Calculated properties

When calcium chromium niobium oxide (Ca<sub>2</sub>CrNbO<sub>6</sub>) (P2<sub>1</sub>/c) is calculated with r2SCAN+U, the mass density is 4.65 g/cm^3 and the ΔE vs. competing phases is -25 meV per atom.